Q: What does r²SCAN give for the Rh/O/Rh sandwich with fcc (001) leads and an O coverage of 15.6 atoms/nm² (from bottom to top, no twist between close-packed directions) (remark: an idealized interface)?
A: The ⟨q_Bader⟩ of interlayer O is -0.88 e and the shortest O–Rh interatomic distance is 1.92 Å.

Q: What does r²SCAN give for the bcc Mo(110) / 44.3 O atoms per nm² / bcc W(110) junction (layers bottom-up, max. strain 0.3%, close-packed directions parallel) (remark: an idealized interface; a lower structure may exist)?
A: The ⟨q_Bader⟩ of interlayer O is -1.13 e, the shortest O–Mo interatomic distance is 1.82 Å and the shortest O–W interatomic distance is 2.00 Å.

Q: What does r²SCAN give for hcp Ru(101̄0) on both sides of 15.6 O atoms per nm² (from bottom to top, no twist between close-packed directions) (remark: an idealized interface)?
A: The ⟨q_Bader⟩ of interlayer O is -0.95 e and the shortest O–Ru interatomic distance is 2.02 Å.

Q: What does r²SCAN give for the Rh2Si-terminated MnP-type RhSi(101) / 7.7 O atoms per nm² / Rh2Si-terminated MnP-type RhSi(101) junction (listed from the bottom up, close-packed rows parallel, the two leads twinned) (remark: an idealized interface; a lower structure may exist)?
A: The ⟨q_Bader⟩ of interlayer O is -1.67 e, the shortest O–Si interatomic distance is 1.59 Å and the shortest O–Rh interatomic distance is 2.22 Å.

Task: estimate the r²SCAN result for two CsCl-type NiAl(110) electrodes joined by 27.6 O atoms per nm² (from bottom to top, no twist between close-packed directions) (remark: an idealized interface; a lower structure may exist).
Answer: ⟨q_Bader⟩ of interlayer O -1.75 e, shortest O–Al interatomic distance 1.72 Å and shortest O–Ni interatomic distance 2.77 Å

Task: estimate the r²SCAN result for the bcc Mo(110)/fcc Cu(111) interface with 2.6 O atoms/nm² (listed bottom to top, common cell with 11:14 surface unit cells, peak strain 1.7%, successive crystals' close-packed directions rotated 4°) (remark: an idealized interface).
Answer: ⟨q_Bader⟩ of interlayer O -1.16 e, shortest O–Cu interatomic distance 2.61 Å and shortest O–Mo interatomic distance 2.03 Å

Q: What does r²SCAN give for the D513 Ni2Al3(11-20) / 7.4 O atoms per nm² / D513 Ni2Al3(11-20) junction (from bottom to top, no twist between close-packed directions) (remark: an idealized interface; a lower structure may exist)?
A: The ⟨q_Bader⟩ of interlayer O is -1.79 e, the shortest O–Al interatomic distance is 1.77 Å and the shortest O–Ni interatomic distance is 3.04 Å.

Q: What does r²SCAN give for the Mo-Mo contact between bcc (110) faces with interfacial O at 35.6 at/nm² (from bottom to top, no twist between close-packed directions) (remark: an idealized interface; a lower structure may exist)?
A: The ⟨q_Bader⟩ of interlayer O is -1.09 e and the shortest O–Mo interatomic distance is 1.71 Å.

Q: What does r²SCAN give for two CsCl-type RhAl(110) electrodes joined by 14.3 O atoms per nm² (from bottom to top, no twist between close-packed directions) (remark: an idealized interface)?
A: The ⟨q_Bader⟩ of interlayer O is -1.65 e, the shortest O–Al interatomic distance is 1.76 Å and the shortest O–Rh interatomic distance is 2.21 Å.

Q: What does r²SCAN give for the Cu/O/Cu sandwich with fcc (001) leads and an O coverage of 3.5 atoms/nm² (from bottom to top, no twist between close-packed directions) (remark: an idealized interface)?
A: The ⟨q_Bader⟩ of interlayer O is -1.10 e and the shortest O–Cu interatomic distance is 1.94 Å.

Q: What does r²SCAN give for the bcc Mo(110) / 45.5 O atoms per nm² / hcp Ru(0001) junction (listed from the bottom up, matched at 14:15 surface cells, strained by up to 1.4%, each crystal's close-packed rows turned from the last one's by 11°) (remark: an idealized interface; a lower structure may exist)?
A: The ⟨q_Bader⟩ of interlayer O is -1.12 e, the shortest O–Mo interatomic distance is 1.67 Å and the shortest O–Ru interatomic distance is 3.39 Å.

Q: What does r²SCAN give for the W-W contact between bcc (001) faces with interfacial O at 14.9 at/nm² (from bottom to top, no twist between close-packed directions) (remark: an idealized interface)?
A: The ⟨q_Bader⟩ of interlayer O is -1.22 e and the shortest O–W interatomic distance is 2.01 Å.